Calculated properties

## Al–C$_{2}$H$_{5}$ bond cleavage in Al(Me-amd)(C$_{2}$H$_{5}$)* to give Al(Me-amd)* and C$_{2}$H$_{5}$* on the Al/Rh-terminated (110) surface of RhAl, Me-amd: N,N'-dimethylacetamidinate
harmonic transition-state theory on RPBE//rev-vdW-DF2 results
base-10 logarithm of the forward reaction rate constant in s⁻¹ at 200 °C: 8.2
base-10 logarithm of the forward reaction rate constant in s⁻¹ at 300 °C: 9.2
base-10 logarithm of the forward reaction rate constant in s⁻¹ at 400 °C: 9.9
base-10 logarithm of the per-site reverse rate constant in s⁻¹ at 300 °C and unit coverages: 5.0

## vacancy-compensated Ga-doped Pca2₁ Hf$_{0.5}$Zr$_{0.5}$O$_{2}$, Ga on 6.25% of cation sites and vacancies on 1.56% of O sites, film orientation (001), biaxial strain +2%, one Hf$_{15}$Zr$_{15}$Ga$_{2}$O$_{63}$ SQS, switching path: uniform, via tetragonal
r2SCAN+rVV10 results
remark: not checked against measurements; the tetragonal structure is distorted
polarisation switching barrier: 32.2 meV per formula unit
reaction energy of polarization switching, E$_{final}$ − E$_{initial}$, without dopant rearrangement: 28.9 meV per formula unit
spontaneous polarization P$_{s}$ (half the switched charge along c): 36.6 μC/cm²